At the r2SCAN-D4/SMD//B3LYP-D4 with no outer waters level, the aqueous conversion of [Sn(NH2OH)(OH)(H2O)2]⁺ (distorted seesaw, singlet, ligand bound by 1 O on N, protonated at amine N) to [Sn(NH2OH)(OH)(H2O)]⁺ (trigonal pyramidal, singlet, ligand bound by 1 O on N, protonated at amine N) (balanced by liquid water; ligand, in any protonation state: hydroxylamine) (remark: not checked against measurements) shows a standard Gibbs energy change (ΔG°, 25 °C) of -1.4 kJ/mol. At the r2SCAN+rVV10 level, the removal of one surface atom as GeF(g) on partially F-substituted Ge(100)-(2×1) with one OH and one H per dimer and all OH on the same side of the row, 1.6 OH nm⁻² exchanged for F (A = 1.28 nm² per surface cell) (remark: not checked against measurements; an upper bound) shows an energy of removal at the most favourable site found, using surface ligands where any are needed of 4.93 eV. At the ωB97X-D3(BJ) level, the transition state for the gas-phase protolysis reaction GeClI$_{3}$ + HI → GeI$_{4}$ + HCl (singlet PES) shows an absolute frequency of the imaginary mode of 464 cm⁻¹ and a Hirshfeld charge of the first reactant fragment of 0.06 e. At the HISS level, Co replacing In (Co$_\text{In}$) in bixbyite In$_{2}$O$_{3}$ (on In bonded to 6 O at 2.18 Å on average, magnetization 3 μB per cell at charge +1 and 4 μB per cell at charge 0, not the lowest-energy form at charge +1) (remark: the host also self-traps holes; such barriers missed their lab check, and real ones can be far lower) shows a classical hole capture barrier at charge 0 from the configuration coordinate diagram of 0.01 eV and a Marcus hole-capture barrier, q = 0 of 0.04 eV. According to r2SCAN+rVV10//rev-vdW-DF2, C2H5 adsorbed on Mo(110) precovered with 1.1 PhMe per nm² (1.75 nm² cell) (remark: the same calculation in rev-vdW-DF2 missed its lab check on clean surfaces; the clean surface's cell may differ in width) has a weakening of adsorption relative to the clean surface (positive if weaker) of 0.12 eV. According to r2SCAN, an O atom (bonded to 4 In; 3.12 Å from the defect) at interstitial H (charge +1; as a hydroxyl; nearest metals Ga at 2.5 Å, In at 2.5 Å, In at 2.6 Å, In at 2.6 Å and In at 3.1 Å) in amorphous oxide of In and Ga in the atomic ratio 3:1 (remark: not checked against measurements; a learned potential made the glass; without the cell's charged background, about 0.2 eV higher per unit of positive charge; with the core hole its sign may differ) has an O 1s binding energy shift without final-state effects, relative to the O average in the defect-free film of -0.44 eV and an O 1s binding energy shift without final-state effects, relative to the same atom in the absence of the defect of -0.05 eV. At the PBEsol level, the band of the O-H stretch of hydrogen-bonded OH bonded to Ga and In (one mode per cell) at the reacting site before the step O-H* + O-MoO2Cl* → (O)2MoO2* + HCl (earlier: MoO2Cl2 binds at O-H and loses Cl as HCl) on amorphous InGaZnO$_{4}$ surface model (OH coverage = 6.9 nm⁻²) (A$_{cell}$ = 1.2 nm²) (remark: such values missed their lab check in r2SCAN+rVV10; one small patch, and a learned potential made the glass) shows a harmonic vibrational frequency of 3109 cm⁻¹. At the optB88-vdW//rev-vdW-DF2 level, the reaction Ru(acac)2(CO)2* + O* → Ru(acac)2(CO)* + CO2* on Ru(10-15) precovered with 5.9 O per nm² (1.69 nm² cell, acac: acetylacetonate) (remark: the same calculation in rev-vdW-DF2 missed its lab check on clean surfaces' barriers; the layer rearranges into a higher form than its reference, and a lower one may exist; the search may have missed a lower arrangement of the layer; the barrier may be too low, as DFT didn't follow the whole path; DFT didn't follow the whole path) shows an E$_{TS}$ − E$_{IS}$, with the reactants adsorbed separately as the initial state of 1.67 eV. At the binary-encounter-Bethe (BEB) theory on G0W0 levels//ωB97X-D3(BJ) level, gaseous TiMeF2 (name: difluoro(methyl)titanium) (remark: not checked against measurements) shows a maximum total ionisation cross section by electron impact of 9.13 Å² and a peak position of the electron-impact ionization cross section of 93 eV. At the r2SCAN level, an O atom (bonded to 2 In and 1 Ga; 3.98 Å from the defect) at an O vacancy (charge +2; the missing O was bonded to 2 In and 1 Ga; nearest metals In at 2.0 Å, In at 2.1 Å, Ga at 2.4 Å, In at 2.9 Å and Ga at 3.4 Å) in amorphous In-Ga oxide (In:Ga = 2:1) (remark: not checked against measurements; a learned potential made the glass; includes a lasting rearrangement of the glass; without the cell's charged background, about 0.2 eV higher per unit of positive charge; with the core hole its sign may differ) shows an O 1s binding energy shift without final-state effects, relative to the O average in the defect-free film of -0.35 eV and an O 1s binding energy shift without final-state effects, relative to the same atom in the absence of the defect of -0.08 eV. According to harmonic transition-state theory on RPBE//rev-vdW-DF2, the decomposition of adsorbed Rh(CH$_{2}$CHCH$_{2}$)$_{3}$ to adsorbed Rh(CH$_{2}$CHCH$_{2}$)$_{2}$ and CH$_{2}$CHCH$_{2}$ over the rhodium (111) surface with 3.2 preadsorbed CH$_{2}$CHCH$_{2}$ per square nanometer (lateral cell area: 1.57 nm²) (remark: only an estimate, as no saddle converged; may be too fast, as any rise to the separated fragments isn't counted; the reactant is unbound in this method, so this means little) has a log₁₀ of the forward rate constant k$_{f}$ (s⁻¹) at 200 °C of -20.3, a log₁₀ of the forward rate constant k$_{f}$ (s⁻¹) at 300 °C of -14.6 and a log₁₀ of the forward rate constant k$_{f}$ (s⁻¹) at 400 °C of -10.6. According to HSE06, Li on Ga's site next to Si on Ga's site in wurtzite GaN (P63mc) (charge +1, spin 1, about C1 symmetry, nucleus: Ga with 4 N at 1.93 to 1.95 Å, 1.95 Å from the atom with the most spin) (remark: the isotropic part lacks core polarization) has a principal value of A(⁶⁹Ga) closest to zero of -48.9 MHz, a ⁶⁹Ga A-tensor eigenvalue of intermediate magnitude of -50.0 MHz and a principal value of A(⁶⁹Ga) with the greatest magnitude of -51.4 MHz. At the r2SCAN-D4/SMD//B3LYP-D4 level, wet-chemical Si-Ge bond oxidation in SiGe (Si(GeH$_{3}$)$_{2}$(OH)-GeH$_{3}$ cluster) by aqueous H$_{2}$O$_{2}$ containing NH$_{3}$ (microsolvated by 3 additional waters, 1 M etchant with its components preassociated, oxidation via a stepwise route) (remark: this method missed its lab check) shows a reactant-complex free energy at 25 °C, referenced to the free reactants of 6.1 kJ/mol, a ΔG‡(TS1) vs. separated reactants (Si–O formation, 25 °C) of 61.4 kJ/mol, a Gibbs free energy of the intermediate (adduct) relative to the separated reactants at 25 °C of 23.5 kJ/mol, a G(TS2) − G(separated reactants) at 25 °C (TS2: Ge–O formation, Si–Ge and O–O cleavage, H transfer) of 15.4 kJ/mol and a product-complex free energy at 25 °C, referenced to the free reactants of -426.5 kJ/mol. At the rev-vdW-DF2 level, Ni(CO)$_{4}$ on Ni/Si-terminated NiSi(111) in the presence of preadsorbed CO (6.9 × 10¹⁴ cm⁻²) (lateral cell area: 1.16 nm²) (remark: this method missed its lab check on clean surfaces; the surface itself rearranges; an adsorbed state may be short-lived; it binds differently on the clean surface) shows a weakening of adsorption relative to the clean surface (positive if weaker) of 0.72 eV. According to PBEsol on HSE06 geometries, N on O's site with added H (charge +5; spin moment 1 μB; 1.1 Å into the amorphous InGaZn4O7 from the interface; nearest its centre are O at 0.9 Å, H at 1.3 Å and N at 1.3 Å) in a stack of a-Al$_{2}$O$_{3}$-coated a-InGaZn$_{4}$O$_{7}$ (remark: atoms' shifts narrowly missed their lab check; one small model of the interface; includes a wider rearrangement of the stack; atoms move off their sites) has an initial-state contribution to the defect-induced O 1s binding-energy shift of an atom 3.7 Å from the defect's center of 0.98 eV, a defect-induced initial-state O 1s binding-energy shift for one atom 3.8 Å from the defect center (lower-valued of 2 site types at that distance) of 0.54 eV, a defect-induced ΔE$_{B}$(O 1s) (initial state, one atom 3.8 Å from the defect center, higher of 2 distinct values there) of 0.82 eV, an initial-state contribution to the defect-induced Zn 2p binding-energy shift of an atom 4.4 Å from the defect's center of 0.89 eV and an initial-state contribution to the defect-induced O 1s binding-energy shift of an atom 4.4 Å from the defect's center of 1.15 eV. According to HSE06 on r2SCAN geometries, a Zn atom (bonded to 5 O; to 6 O without the defect; 3.69 Å from the defect) at an O vacancy holding two H (charge +2; as one H on metal and a hydroxyl; the missing O was bonded to 2 Ga and 1 Zn; nearest metals Ga at 1.7 Å, Ga at 1.9 Å, Zn at 2.3 Å, Zn at 2.7 Å and Ga at 3.4 Å) in amorphous oxide of Ga and Zn in the atomic ratio 1:1 (remark: such values missed their lab check; a learned potential made the glass) has a ⁶⁷Zn C_Q of 17.6 MHz. According to r2SCAN+rVV10 with PBEsol's Born charges and ε∞, Ca$_{4}$Hf$_{3}$O$_{10}$ (Ruddlesden-Popper) ((001) epilayer, in-plane strain 0%, space group P21/c, Ruddlesden-Popper prototype axes a ≤ b, monodomain, strain clamped, T = 0 K) (remark: not checked against measurements; the Ruddlesden-Popper cell can't hold tilts that may lower it) has an average total (electronic + ionic) dielectric constant of 22.3, a through-thickness static relative permittivity of 21.3, a static dielectric constant along a of 22.8, a static permittivity in the b direction of 22.8 and a static permittivity parallel to the c axis of 21.3. At the PBEsol on HSE06 geometries level, a Ca–N defect pair (Ca$_\text{Zr}$–N$_\text{O}$) in monoclinic ZrO$_{2}$ (P2$_{1}$/c) (charge +2, spin 1/2, on the O site with 3 Zr at a mean 2.09 Å, about C1 symmetry, nucleus: Zr with 7 O at 2.04 to 2.49 Å, 3.41 Å from the atom with the most spin) (remark: the isotropic part lacks core polarization) shows an anisotropic component (A∥ − A$_{iso}$)/2 of the ⁹¹Zr hyperfine tensor of -1.79 MHz. According to PBEsol on r2SCAN+rVV10 geometries, a free-standing ZrO$_{2}$ slab (parent phase: polar orthorhombic Pca21, orientation: (001), cation layers: 6) (polarization along c, 1×2 surface cell, positive and negative polar surfaces bearing 2 OH⁻ and 2 H⁺ respectively, Dy-doped (2 on Zr sites, with 1 O vacancy, per 53 Å² cell), dopants in the surface cation layer on the positive side) (remark: the same calculation in r2SCAN+rVV10 missed its lab check; includes a lasting rearrangement of the host; the doped film is only metastable with the dopants in the middle; includes a rearrangement of a face with the dopants in the middle) has a Dy dopant segregation energy referenced to the mid-film position, negative for favorable segregation of -0.066 eV per Dy. According to r2SCAN, a C atom occupying a Dy lattice site in cubic Dy2O3 (substitutional on Wyckoff letter d (multiplicity 24), surrounded by 6 oxygen atoms averaging 2.28 Å away) has a Q$_{Bader}$(C), q = -3 of -0.15 e. At the ωB97M-V/SMD//B3LYP-D4 with no outer waters level, the aqueous conversion of [Cr(C2H3O2)2(H2O)4]⁺ (octahedral, quartet, ligand bound by 2 carboxyl O) to [Cr(C2H3O2)2(H2O)3]⁺ (octahedral, quartet, ligand bound by 3 carboxyl O) (balanced by liquid water; ligand, in any protonation state: acetate) (remark: not checked against measurements) shows a standard Gibbs energy change (ΔG°, 25 °C) of 8.3 kJ/mol. At the TASK level, an O vacancy with added 2 H near the interface of amorphous SiO2 on amorphous InGaZnO4 (3.1 Å into the amorphous InGaZnO4 from interface 2) (remark: one site in one model; the passivant doesn't stay bonded at the defect; an unsure charge correction; the same calculation in HSE06 missed its lab check) shows a defect level (+4/+2) above E$_{V}$ of a-InGaZnO$_{4}$ of 1.33 eV. At the r2SCAN+rVV10 level, tetragonal (P42/nmc) Hf0.5Zr0.5O2 with Sn on 6.25% of the cation sites (clamped to the polar phase's (001) plane at -2% biaxial strain, in its own lowest orientation, one quasi-random Hf15Zr15Sn2O64 cell) shows a half the trace of the in-plane stress tensor (tensile positive) of -3.7 GPa. According to optB88-vdW//rev-vdW-DF2, Br adatom on Si-precovered (17.7 per nm²), Si-terminated Mo$_{3}$Si(110) (lateral cell area: 1.35 nm²) (remark: the same calculation in rev-vdW-DF2 missed its lab check on clean surfaces; the search may have missed a lower arrangement of the layer) has an E$_{ads}$ (negative if bound) of -3.01 eV and a weakening of adsorption relative to the clean surface (positive if weaker) of -0.08 eV. At the rev-vdW-DF2 level, atomic H coadsorbed with a pre-existing CH$_{3}$ adlayer (5.4 nm⁻²) on Si-terminated CoSi$_{2}$(111) (lateral cell area: 1.12 nm²) (remark: the surface itself rearranges) shows a sum of net atomic Bader charges over the adsorbate of -0.64 e, a change in work function due to adsorption of 0.05 eV and a highest harmonic wavenumber of the adsorbate of 1976 cm⁻¹. According to PBEsol, tetragonal (P42/nmc) ZrO2 with Ga on 12.5% of the cation sites and compensating vacancies on 3.12% of the O sites (clamped to the polar phase's (111) plane at 0% biaxial strain, in its own lowest orientation, one quasi-random Zr28Ga4O62 cell) (remark: the same calculation in r2SCAN+rVV10 missed its lab check; the polar phase is strongly distorted; the tetragonal cell is distorted, and is tetragonal only on average) has an energy relative to the polar orthorhombic Pca2_1 film of -29.5 meV per formula unit. At the PBEsol level, the band of the O-H stretch of OH bonded to Si and Sn (one mode per cell) at the reacting site before the step Sn-O-H* + HfCl4 → Sn-O-HfCl3* + HCl (earlier: SnCl4 binds at O-H and loses Cl as HCl, then H2O replaces the grafted group's Cl with OH, releasing HCl (three times)) on alpha-cristobalite SiO$_{2}$ (101) surface carrying 4.9 × 10¹⁴ single silanols/cm² (A$_{cell}$ = 1.6 nm²) (remark: not checked against measurements; rough, from few k-points) shows a sum of the two in-plane components of the infrared intensity per cell of 160 km/mol. According to optB88-vdW//rev-vdW-DF2, the reaction SiH3N(CH3)2* → SiH2N(CH3)2* + H* on Co/Si-terminated CoSi(100) precovered with 20.5 Co per nm² (1.17 nm² cell) (remark: the same calculation in rev-vdW-DF2 missed its lab check on clean surfaces' barriers; a reactant or product has no intact minimum) has a transition-state energy referenced to the vapour-phase reactant of -1.98 eV and a coverage-induced shift of the transition-state energy from its clean-surface value, both relative to the gas phase of -0.11 eV. According to PBE0-D3(BJ)/SMD//B3LYP-D4, the aqueous oxidation of the Si-Ge bond of Si(GeH3)(SiH3)(OH)-GeH3 (a cluster model of SiGe) by peracetic acid (3 further explicit waters, etchant at 1 mol/L, an alternative to the lowest path found, one-step oxidation) (remark: this method missed its lab check; a structure keeps a stray imaginary mode; ωB97M-V's barriers for Ge and SiGe are far above those from measured etch rates) has a ΔG‡(25 °C, largest rise from reactants or any earlier minimum) of 82.3 kJ/mol. At the HSE06 level, a Ga–Ga defect pair (Ga$_\text{Sn}$–Ga$_\text{Sn}$) in cassiterite (SnO$_{2}$) (charge -1, spin 1/2, about Cs symmetry, nucleus: Ga with 6 O at 1.94 to 2.17 Å, part of the defect, 2.17 Å from the atom with the most spin) (remark: the isotropic part lacks core polarization) shows a principal value of A(⁶⁹Ga) closest to zero of -34.6 MHz, a ⁶⁹Ga A-tensor eigenvalue of intermediate magnitude of -35.5 MHz and a principal value of A(⁶⁹Ga) with the greatest magnitude of -36.8 MHz. According to HSE06 on r2SCAN geometries, a Ga atom (bonded to 4 O; 3.69 Å from the defect) at interstitial H (charge +1; as a hydroxyl; nearest metals Ga at 2.5 Å, Ga at 2.5 Å, Ga at 2.8 Å, Ga at 2.9 Å and Ga at 3.2 Å) in amorphous Ga2O3 (remark: such values missed their lab check; a learned potential made the glass; includes a lasting rearrangement of the glass) has a ⁷¹Ga NMR quadrupolar coupling parameter C_Q of 19.1 MHz. According to PBEsol, wz-Al$_{0.75}$Sc$_{0.25}$N containing compensating V$_{cation}$ (2.08% of cation sites) and V_N (2.08% of N sites) (no applied stress, one quasirandom Al$_{35}$Sc$_{12}$N$_{47}$ supercell, lowest-energy route found for polarity inversion of 48 f.u., path unconstrained) (remark: not checked against measurements) has a transition-state energy for polarization switching, relative to the initial polar state of 52.1 meV per formula unit.